Computed values

When W<sub>2</sub>S<sub>3</sub>Se (P3m1, trigonal) is calculated with r2SCAN+D3(BJ), the cell parameter a is 3.200 Å and the c is 12.56 Å. We ran DFT (LDA) on S at the N position in Zr<sub>2</sub>InN (P6<sub>3</sub>/mmc, hexagonal) (1 in 8) and found that its mean density of states in a window of roughly ±0.4 eV centred on E<sub>F</sub> is 0.424 states/eV per atom. We ran r2SCAN+SOC on Ir at the Pt position (next to 6 Pd and 6 Pt) in YPt<sub>2</sub>Pd<sub>3</sub> (C2/m, monoclinic) (1 in 12) and found that its mean density of states in a window of roughly ±0.4 eV centred on E<sub>F</sub> is 0.735 states/eV per atom. When the (11-20) facet of Ca<sub>2</sub>NCl (calcium nitride chloride) (P6<sub>3</sub>/mmc, hexagonal) (9.0 Å film) is calculated with r2SCAN+D3(BJ) (remark: doubtful: the result may owe much to the strain of another method's geometry), the EA is 1.6 eV. When Al<sub>2</sub>Ga<sub>2</sub>NPAs<sub>2</sub> (C2, monoclinic) is calculated with AM05, the energy relative to the composition-weighted average of Ga<sub>4</sub>NPAs<sub>2</sub> and Al<sub>4</sub>NPAs<sub>2</sub> in their I-42m forms is -0.667 meV per atom. We ran hybrid DFT (HSE06) on a (010) film of Co5Pt6Cu (about 11 Å thick ({110} on the underlying tetragonal axes), with Fe for the outermost Co) (remark: doubtful: the cells may be in different spin or electronic states, so their differences needn't come from the stated change) and found that its work function is 4.7 eV. When an ultrathin sheet of TiSnPtS<sub>6</sub> (Cm, monoclinic) (2 layers) is calculated with r2SCAN+rVV10 (remark: doubtful), the EA is 5.3 eV. We ran r2SCAN+D3(BJ)-ATM on HfZrCN (P3m1, trigonal) and found that its mean density of states in a window of roughly ±0.4 eV centred on E<sub>F</sub> is 0.216 states/eV per atom. When a thin film exposing the (110) face of PdNi<sub>2</sub>Zn<sub>3</sub> (about 8 Å thick, with Mn for the outermost Ni) is calculated with hybrid DFT (HSE06), the work function is 4.6 eV. When Au at the Cu position (next to 7 Cu, 2 Ni and 3 Zn) in NiCu<sub>7</sub>Zn<sub>4</sub> (P-1, triclinic) (1 in 14) is calculated with DFT (PBEsol), the mean density of states in a window of roughly ±0.4 eV centred on E<sub>F</sub> is 0.342 states/eV per atom. We ran hybrid DFT (HSE06) on the (1 0 0) facet of Ba<sub>4</sub>PBiO (I4mm, tetragonal) (5.1 Å film) and found that its calculated smallest valence-to-conduction band gap at the same k-point is 0.912 eV. We ran r2SCAN+rVV10 on the neutral Cu self-interstitial in PdAu<sub>6</sub>Cu (P4/mmm, tetragonal) (32-atom cell, from the pure elements) and found that its defect formation enthalpy ΔH<sub>f</sub> is 2.3 eV. When the (010) surface of Sc2V2O7 (C2/m) (13.3 Å film) is calculated with DFT (r2SCAN), the surface energy is 1.4 J/m^2. We ran DFT (PBEsol) on La at the Ba position (next to 4 Ag and 3 Cu) in Ba<sub>2</sub>AgCu (Pmc2<sub>1</sub>, orthorhombic) (1 in 16) and found that its mean density of states in a window of roughly ±0.4 eV centred on E<sub>F</sub> is 0.725 states/eV per atom. We ran DFT (r2SCAN) on a neutral As-site vacancy (next to 5 Sc and 1 Ti) in Sc<sub>4</sub>TiAs<sub>5</sub> (I4/m, tetragonal) (40-atom cell) and found that its mean radial displacement of the defect's first coordination shell (positive outward) is 0.084 Å and its maximum host-atom displacement is 0.180 Å. We ran PET-OMAD-S (machine-learned potential) on the (11-20) facet of CuH (copper(I) hydride) (P6<sub>3</sub>mc, hexagonal) (7.1 Å film) and found that its surface energy is 0.5 J/m^2. We ran HISS on a (100) film of Sc4Ga2O (about 8 Å thick (on the ordered crystal's own axes), with Lu for the outermost Sc) and found that its mean density of states in a window of roughly ±0.2 eV centred on E<sub>F</sub> is 0.462 states/eV per atom. We ran hybrid DFT (HSE06) on the (1 0 0) facet of RbNaS (P4/nmm, tetragonal) (9.3 Å film) and found that its calculated smallest valence-to-conduction band gap at the same k-point is 2.786 eV. We ran DFT (PBEsol) on the (1 0 0) facet of Cu<sub>2</sub>Ru<sub>3</sub>O<sub>8</sub> (C2/m, monoclinic) (14.1 Å film) and found that its mean density of states in a window of roughly ±0.2 eV centred on E<sub>F</sub> is 0.652 states/eV per atom, its electron spin polarization in an energy window around E<sub>F</sub> is -26.00 % and its largest atomic spin magnetic moment is 0.773 μ_B. We ran DFT (r2SCAN) on the (1 0 0) facet of GeS<sub>2</sub> (germanium(IV) sulfide) (Fdd2, orthorhombic) (9.2 Å film) and found that its ionisation energy is 5.9 eV. We ran DFT (r2SCAN) on the (1 1 0) facet of CaHfNi<sub>2</sub> (P4/mmm, tetragonal) (9.1 Å film) and found that its surface energy is 1.2 J/m^2. When the (11-20) facet of FeCo<sub>2</sub> (P-3m1, trigonal) (7.9 Å film) is calculated with BEEF-vdW, the mean density of states in a window of roughly ±0.2 eV centred on E<sub>F</sub> is 1.050 states/eV per atom, the electron spin polarization in an energy window around E<sub>F</sub> is -73.15 % and the largest atomic spin magnetic moment is 2.860 μ_B. When CdHg<sub>2</sub>SeTe<sub>2</sub> (Cmc2<sub>1</sub>, orthorhombic) is calculated with DFT (PBEsol), the calculated electronic band gap is 0.0 eV. When the (1 0 0) facet of BaPtAuBi<sub>2</sub> (P2<sub>1</sub>/m, monoclinic) (10.0 Å film) is calculated with DFT (PBEsol), the calculated electronic band gap is 0.0 eV.